BN [P6$_{3}$/mmc, #194], As diffusing interstitially, hexagonal, singly positive, unpaired electrons: 2 | HSE06 | migration barrier (within the (0 0 1) plane): 0.02 eV
Ga2O3 [C2/m], Pt migration by the interstitial mechanism, β-phase, charge +2 | HSE06 | migration barrier (along [0 1 0]): 1.43 eV
SiC, As migration by the vacancy mechanism, 4H, on Si's site, paired with a vacancy of Si, charge -2, unpaired electrons: 1 | r2SCAN (remark: this method missed its lab check) | migration barrier (within the (0 0 1) plane): 2.93 eV
HfO$_{2}$, Mn diffusing interstitially, polar orthorhombic, net charge 0, unpaired electrons: 1 | RPA+ on r2SCAN's orbitals (remark: If the spin changes on the way, to 3 unpaired electrons, the barrier in r2SCAN could be as low as 1.61 eV; If the spin changes on the way, to 3 unpaired electrons, the barrier in HSE06 could be as low as 1.47 eV; this method missed its lab check) | migration barrier (along [0 0 1]): 2.50 eV
Al2O3, O migration by the vacancy mechanism, corundum, charge +2 | r2SCAN (remark: not checked against measurements) | migration barrier (one hop, over the third shortest distance, 2.73 Å): 1.97 eV